Simulation summary

## monoclinic ZrO2 [P21/c], Ru on Zr's site, charge +2, spin 1, about C1 symmetry, nucleus: O with 1 Ru at 1.90 Å and 2 Zr at 2.21 to 2.22 Å, 1.9 Å from the atom with the most spin
r²SCAN on HSE06 geometries results
remark: the ground state is unsure
¹⁷O quadrupolar coupling constant CQ: -6.29 MHz
integrated spin magnetization in the atom's Voronoi volume: 0.221 electrons

## low quartz (silica), zirconium-copper pair (Zr_Si–Cuᵢ), charge 0, spin 1/2, about C1 symmetry, nucleus: O with 2 Si at 1.63 to 1.64 Å and 1 Cu at 2.13 Å, 2.13 Å from the atom with the most spin
r²SCAN on HSE06 geometries results
remark: this charge is never the stable one
¹⁷O quadrupolar coupling constant CQ: -4.90 MHz
integrated spin magnetization in the atom's Voronoi volume: 0.021 electrons

## A-lanthanum oxide, germanium-silicon pair (GeLa–SiLa), charge -1, spin 1/2, about C1 symmetry, nucleus: O with 1 Ge at 1.91 Å and 3 La at 2.42 to 2.50 Å, 1.91 Å from the atom with the most spin
r²SCAN on HSE06 geometries results
remark: this charge is never the stable one
¹⁷O quadrupolar coupling constant CQ: -3.05 MHz
integrated spin magnetization in the atom's Voronoi volume: 0.059 electrons

## anatase titanium dioxide [I4₁/amd, no. 141], aluminum-fluorine pair (AlTi–FO), charge +1, spin 1/2, about C1 symmetry, nucleus: O with 3 Ti at 1.91 to 2.00 Å, 2.71 Å from the atom with the most spin
r²SCAN on HSE06 geometries results
remark: a lower, rearranged state exists
¹⁷O quadrupolar coupling constant CQ: -1.03 MHz
integrated spin magnetization in the atom's Voronoi volume: 0.052 electrons